- MoWNb2 (Fm-3m): r²SCAN electron-phonon coupling strength λ 0.276, electronic mean free path ℓ at 300 K 15.83 nm
- ZnIr3 (Cmmm): r²SCAN electron-phonon coupling strength λ 0.630, electronic mean free path ℓ at 300 K 4.235 nm
- WTiZr (Imma): r²SCAN electron-phonon coupling strength λ 0.646, electronic mean free path ℓ at 300 K 1.827 nm
- Ti3VC2Ga2 (P3m1): GGA-PBEsol (remark: doubtful) electron-phonon coupling strength λ 0.382
- Sc2Ni2Zn (Immm): r²SCAN electron-phonon coupling strength λ 0.328, electronic mean free path ℓ at 300 K 6.234 nm
- AlWZrC (P-3m1): r²SCAN (remark: doubtful) electron-phonon coupling strength λ 0.400
- Hf2ScN (Cmmm), with the lattice vectors of ScTi2N: r²SCAN electron-phonon coupling strength λ 0.519, electronic mean free path ℓ at 300 K 4.861 nm
- ZnCuLaMg (F-43m), with the lattice vectors of MgScCuZn: r²SCAN electron-phonon coupling strength λ 0.346, electronic mean free path ℓ at 300 K 9.082 nm
- AlCoSi (F-43m): r²SCAN electron-phonon coupling strength λ 0.737, electronic mean free path ℓ at 300 K 4.577 nm